DFT results

Q: What does r²SCAN give for ZnPd₂La₇ [P4/mbm]?
A: The shortest La–Pd distance is 3.03 Å and the shortest La–Zn distance is 3.24 Å.

Task: estimate the r²SCAN result for Y3Ni2PdIn3 [P-62m].
Answer: shortest Pd–In distance 2.76 Å, shortest Ni–In distance 2.79 Å and shortest Y–Ni distance 2.97 Å

Task: estimate the r²SCAN result for Ca12Cu6In [Im-3].
Answer: minimum Cu–Cu interatomic distance 2.37 Å, shortest Ca–Cu distance 2.93 Å and shortest Ca–In distance 3.60 Å

Task: estimate the r2SCAN+rVV10 result for Sr₅BaPo₆ [C2/m].
Answer: shortest Sr–Po distance 3.37 Å and shortest Ba–Po distance 3.50 Å

Q: What does r2SCAN+rVV10 give for Bi₃S₄Cl [C2/m]?
A: The shortest Bi–S distance is 2.70 Å and the shortest Bi–Cl distance is 3.19 Å.

Task: estimate the r2SCAN+rVV10 result for C8H10Cu2I3NO2 [P-1].
Answer: shortest H–C distance 1.08 Å, shortest C–O distance 1.21 Å, shortest N–C distance 1.35 Å, minimum C–C interatomic distance 1.37 Å, minimum Cu–Cu interatomic distance 2.42 Å and shortest Cu–I distance 2.53 Å

Task: estimate the r²SCAN result for ScHf3Zn8 [P3m1].
Answer: minimum Zn–Zn interatomic distance 2.52 Å, shortest Hf–Zn distance 2.97 Å and shortest Sc–Zn distance 3.02 Å

Task: estimate the r²SCAN result for Sn₂In₃RhSr₃ [P-62m].
Answer: shortest Rh–In distance 2.97 Å, shortest In–Sn distance 3.08 Å and shortest Sr–Rh distance 3.10 Å

Q: What does r2SCAN+rVV10 give for TaSrKS₄ [P2₁/m]?
A: The shortest Ta–S distance is 2.27 Å, the shortest Sr–S distance is 3.01 Å and the shortest K–S distance is 3.19 Å.

Task: estimate the r²SCAN result for ZrPdZn [Immm].
Answer: minimum Zn–Zn interatomic distance 2.58 Å, shortest Pd–Zn distance 2.59 Å and minimum Zr–Zr interatomic distance 2.76 Å

Q: What does r²SCAN give for Ba3SrRe2N6 [P-3m1]?
A: The shortest Re–N distance is 1.78 Å, the shortest Sr–N distance is 2.57 Å and the shortest Ba–N distance is 2.75 Å.

Task: estimate the r²SCAN result for Ti2PtSi2 [P4/mbm].
Answer: minimum Si–Si interatomic distance 2.31 Å, shortest Pt–Si distance 2.42 Å and shortest Ti–Si distance 2.60 Å

Task: estimate the r2SCAN+rVV10 result for CrCsP₂Se₃S₄ [C2].
Answer: shortest P–S distance 2.02 Å, shortest P–Se distance 2.19 Å, shortest Cr–S distance 2.43 Å and shortest Cs–S distance 3.60 Å

Task: estimate the r²SCAN result for Zn₃Au₂CuHfSc₂ [Amm2].
Answer: shortest Cu–Zn distance 2.49 Å, shortest Au–Zn distance 2.72 Å, shortest Hf–Au distance 2.80 Å and shortest Sc–Au distance 2.81 Å

Q: What does r²SCAN give for MoV [Imma]?
A: The shortest V–Mo distance is 2.62 Å.

Task: estimate the r2SCAN+U result for Co₂Ti₃VP₆O₂₄ [P1].
Answer: shortest P–O distance 1.49 Å, shortest Ti–O distance 1.87 Å, shortest V–O distance 1.92 Å and shortest Co–O distance 2.13 Å

Q: What does r²SCAN give for Tl2Mg(SeO4)2·6H2O [P21/c]?
A: The shortest H–O distance is 0.98 Å, the shortest Se–O distance is 1.64 Å, the shortest Mg–O distance is 2.03 Å and the shortest Tl–O distance is 2.78 Å.

Task: estimate the r²SCAN result for YBi3Mo2O12 [C2/c].
Answer: shortest Mo–O distance 1.75 Å, shortest Bi–O distance 2.13 Å and shortest Y–O distance 2.22 Å

Q: What does r2SCAN+U give for Co₃La₄O₁₀ [P2₁/c]?
A: The shortest Co–O distance is 1.91 Å and the shortest La–O distance is 2.37 Å.

Q: What does r²SCAN give for PmNdO₂S [P3m1]?
A: The shortest Pm–O distance is 2.36 Å, the shortest Nd–O distance is 2.37 Å and the shortest Pm–S distance is 2.97 Å.

Q: What does r²SCAN give for Y4Ga3 [R-3]?
A: The shortest Y–Ga distance is 3.01 Å and the minimum Y–Y interatomic distance is 3.24 Å.

Q: What does r2SCAN+U give for Ce₄CmO₉ [Imm2]?
A: The shortest Ce–O distance is 2.25 Å and the Cm–O nearest-neighbor distance is 2.28 Å.

Task: estimate the r²SCAN result for Zn₁₇Lu₂ [R-3m].
Answer: minimum Zn–Zn interatomic distance 2.49 Å and shortest Lu–Zn distance 3.03 Å

Q: What does r²SCAN give for NbInF₆ [R-3m]?
A: The shortest Nb–F distance is 1.90 Å and the shortest In–F distance is 3.15 Å.

Q: What does r2SCAN+rVV10 give for C₁₂H₃₀Cl₃CoN₆ [R-3]?
A: The shortest N–H distance is 1.03 Å, the shortest H–C distance is 1.09 Å, the shortest N–Co distance is 1.99 Å and the shortest H–Cl distance is 2.26 Å.

Task: estimate the r2SCAN+rVV10 result for GaSn4Te5 [Immm].
Answer: shortest Ga–Te distance 3.05 Å and shortest Sn–Te distance 3.10 Å

Q: What does r²SCAN give for Rh₃K₈O₈ [C2/m]?
A: The shortest Rh–O distance is 1.81 Å and the shortest K–O distance is 2.65 Å.

Q: What does r2SCAN+rVV10 give for SiOCl₂ [P-1]?
A: The shortest Si–O distance is 1.62 Å and the shortest Si–Cl distance is 2.01 Å.

Q: What does r²SCAN give for Cu₂CeLaO₂Se₂ [P4mm]?
A: The shortest Ce–O distance is 2.35 Å, the shortest La–O distance is 2.38 Å and the shortest Cu–Se distance is 2.50 Å.

Q: What does r²SCAN give for SnAgLa₃ [C2/m]?
A: The shortest La–Ag distance is 3.13 Å, the minimum La–La interatomic distance is 3.25 Å and the shortest La–Sn distance is 3.30 Å.

Task: estimate the r²SCAN result for EuZn2Si2 [I4/mmm].
Answer: minimum Si–Si interatomic distance 2.36 Å, shortest Zn–Si distance 2.51 Å and shortest Eu–Si distance 3.22 Å

Task: estimate the r²SCAN result for Yb2FeS4 [Fd-3m].
Answer: shortest Fe–S distance 2.32 Å and shortest Yb–S distance 2.73 Å